Computed values

| crystal | case | functional | remark | result |
|---|---|---|---|---|
| amorphous ternary oxide containing indium and gallium in a mole ratio of 2 to 1 | In atom (bonded to 6 O; 3.38 Å from the defect) (the lower in coupling of 2 such) at an O vacancy (charge 0; the missing O was bonded to 2 In and 1 Ga; nearest metals In at 1.7 Å, Ga at 1.9 Å, In at 2.4 Å, In at 3.4 Å and In at 3.4 Å) | r2SCAN | such values missed their lab check, which had only other elements; a learned potential made the glass; it may ionize in a larger cell | C_Q(¹¹⁵In) -56 MHz; quadrupolar asymmetry parameter ηQ 0.83 |
| amorphous oxide with a metal composition of In:Ga:Zn = 3:2:1 | In atom (bonded to 5 O; to 6 O without the defect; 2.73 Å from the defect) at an O vacancy holding one H (charge +1; as H on metal; the missing O was bonded to 2 In, 1 Ga and 1 Zn; nearest metals Ga at 1.9 Å, Zn at 2.1 Å, In at 2.3 Å, In at 2.7 Å and In at 3.2 Å) | r2SCAN | such values missed their lab check, which had only other elements; a learned potential made the glass | C_Q(¹¹⁵In) 190 MHz; quadrupolar asymmetry parameter ηQ 0.87 |
| amorphous ternary oxide containing indium and zinc in a mole ratio of 5 to 1 | In atom (bonded to 5 O; to 6 O without the defect; 2.15 Å from the defect) at an O vacancy (charge 0; the missing O was bonded to 3 In and 1 Zn; nearest metals In at 2.0 Å, In at 2.2 Å, In at 2.5 Å, Zn at 3.3 Å and In at 3.5 Å) | HSE06 on r2SCAN geometries | such values missed their lab check, which had only other elements; a learned potential made the glass; it may ionize in a larger cell | C_Q(¹¹⁵In) -234 MHz |
| amorphous oxide with a metal composition of In:Ga:Zn = 10:1:1 | In atom (bonded to 6 O; to 5 O without the defect; 2.80 Å from the defect) at interstitial H (charge -1; as a hydroxyl; nearest metals In at 2.4 Å, In at 2.7 Å, In at 2.8 Å, Ga at 2.9 Å and In at 3.4 Å) | LAK on r2SCAN geometries | such values missed their lab check, which had only other elements; a learned potential made the glass; the structure isn't a minimum in HSE06; it may ionize in a larger cell; metals trap two of the electrons, and in HSE06 such forms are almost never as stable as charge +1; includes a lasting rearrangement of the glass | C_Q(¹¹⁵In) 456 MHz |
| amorphous In-Ga-Zn oxide (In:Ga:Zn = 2:1:3) | In atom (bonded to 6 O; 3.70 Å from the defect) at an O vacancy (charge +2; the missing O was bonded to 2 Ga and 2 Zn; nearest metals Ga at 2.1 Å, Zn at 2.2 Å, Zn at 2.4 Å, Ga at 2.4 Å and Zn at 3.2 Å) | r2SCAN | such values missed their lab check, which had only other elements; a learned potential made the glass | C_Q(¹¹⁵In) 67 MHz; quadrupolar asymmetry parameter ηQ 0.18 |
| amorphous ternary oxide containing indium and zinc in a mole ratio of 2 to 1 | In atom (bonded to 5 O; 3.40 Å from the defect) at an O vacancy holding one H (charge +1; as H on metal; the missing O was bonded to 3 In and 1 Zn; nearest metals In at 2.1 Å, In at 2.2 Å, In at 2.5 Å, Zn at 2.7 Å and In at 3.6 Å) | HSE06 on r2SCAN geometries | such values missed their lab check, which had only other elements; a learned potential made the glass; includes a lasting rearrangement of the glass | C_Q(¹¹⁵In) 213 MHz |
| amorphous In-Ga oxide (In:Ga = 1:1) | In atom (bonded to 5 O; 3.96 Å from the defect) at an O vacancy with one H 3.7 Å away (charge -1; as H on metal; the missing O was bonded to 1 In and 2 Ga; the metals nearest to the vacant site are In at 1.5 Å, In at 2.0 Å, In at 2.4 Å, In at 3.3 Å and Ga at 3.3 Å) | LAK on r2SCAN geometries | such values missed their lab check, which had only other elements; a learned potential made the glass; it may ionize in a larger cell; metals trap two of the electrons, and in HSE06 such forms are almost never as stable as charge +1; the sign means little, as η is near 1 | C_Q(¹¹⁵In) 317 MHz |
| InGaZnO₄ quenched into the amorphous state at 3 K ps⁻¹ | In atom (bonded to 5 O and 1 H; to 6 O without the defect; 1.96 Å from the defect) at an O vacancy with one H 4.4 Å away (charge +1; as H on metal; the missing O was bonded to 2 Ga and 1 Zn; the metals nearest to the vacant site are Ga at 1.8 Å, Ga at 2.0 Å, Zn at 2.7 Å, Zn at 2.9 Å and Zn at 3.2 Å) | HSE06 on r2SCAN geometries | such values missed their lab check, which had only other elements; a learned potential made the glass | C_Q(¹¹⁵In) -161 MHz |